First-principles data

Crystal & Space group & Case & Theory & Change in total supercell magnetisation on introducing a vacancy [Bohr magnetons] \\
\hline
S$_3$SbSc & No. 11 & neutral point defect v$_{S}$ & HSE06+D3 & 0.00 \\
orthorhombic MgSiN2 & Pna21 & neutral Mg vacancy & r2SCAN meta-GGA & 2 \\
CuSbTe & No. 12 & neutral point defect v$_{Te}$ & r2SCAN+rVV10 & 0.00 \\
tetragonal BaMoO$_4$ & - & neutral point defect v$_{O}$ & HSE06 hybrid DFT & 0.00 \\
cubic CaO$_3$Si perovskite & - & neutral point defect v$_{Ca}$ & r2SCAN meta-GGA & 0.00 \\
Cu$_2$K$_2$Te$_4$Th & No. 12 & neutral point defect v$_{Cu}$ & r2SCAN meta-GGA & 0.00 \\
CdIn2Se4 & I-42m & neutral Se vacancy & r2SCAN meta-GGA & 0.00 \\
Ba3AlO5 & I4/mcm & neutral O vacancy & r2SCAN meta-GGA & -2 \\
GeO$_6$Ti$_2$ & No. 162 & neutral point defect v$_{O}$ & r2SCAN meta-GGA & 0.00 \\
CoO$_3$Te & No. 62 & neutral point defect v$_{O}$ & r2SCAN meta-GGA & 0.00 \\
sulvanite-type Cu$_3$S$_4$Ta & - & neutral point defect v$_{Cu}$ & r2SCAN meta-GGA & 0.00 \\
Cl$_4$Li$_2$Zn & No. 62 & neutral point defect v$_{Zn}$ & r2SCAN+rVV10 & 0.00 \\
AgCu$_4$Sc & No. 216 & neutral point defect v$_{Cu}$ & r2SCAN meta-GGA & 0.00 \\
AuLa$_4$LiO$_8$ & No. 65 & neutral point defect v$_{La}$ & r2SCAN meta-GGA & 1 \\
Ba3Pd2Zn3 & Cmcm & neutral Zn vacancy & DFT (PBEsol) & 0.00 \\
Mg$_2$O$_8$Ru$_3$ & No. 12 & neutral point defect v$_{O}$ & r2SCAN meta-GGA & 0.01 \\
GePtS & No. 29 & neutral point defect v$_{S}$ & r2SCAN+rVV10 & 0.00 \\
CrRh$_3$ & No. 221 & neutral point defect v$_{Cr}$ & r2SCAN meta-GGA & 2.82 \\
LiNb$_2$O$_5$ & No. 63 & neutral point defect v$_{O}$ & r2SCAN meta-GGA & 1.5 \\
O$_6$PbTeTi & No. 149 & neutral point defect v$_{O}$ & r2SCAN meta-GGA & 0.00 \\
CaS$_4$Sc$_2$ & No. 62 & neutral point defect v$_{S}$ & r2SCAN meta-GGA & 0.00 \\
InScSe$_2$ & No. 166 & neutral point defect v$_{In}$ & r2SCAN meta-GGA & 0.00 \\
HfNb3C4 & R-3m & neutral C vacancy & r2SCAN meta-GGA & 0.00 \\
CaGa$_4$O$_7$ & No. 15 & neutral point defect v$_{O}$ & r2SCAN meta-GGA & 0.00 \\
BiCeKO$_6$Sr & No. 2 & neutral point defect v$_{Bi}$ & r2SCAN meta-GGA & 1 \\
Sr3Ag2Sn3 & Cmcm & neutral Sn vacancy & r2SCAN+rVV10 & 0.00 \\
NbMo2O8 & C2/m & neutral O vacancy & r2SCAN+rVV10 & 0.80 \\
NaFe(SeO3)2 & Pna21 & neutral Fe vacancy & r2SCAN+U & 6 \\
CdTe$_4$Zn$_3$ & No. 215 & neutral point defect v$_{Te}$ & r2SCAN+rVV10 & 0.00 \\
stannite Cu$_2$S$_4$SiZn & No. 121 & neutral point defect v$_{Cu}$ & r2SCAN meta-GGA & 0.00 \\
CdN$_3$Ti$_4$ & No. 194 & neutral point defect v$_{N}$ & r2SCAN meta-GGA & 0.00 \\
Co$_6$Fe$_3$Ga$_2$Ni & No. 164 & neutral point defect v$_{Co}$ & r2SCAN meta-GGA & -1.29 \\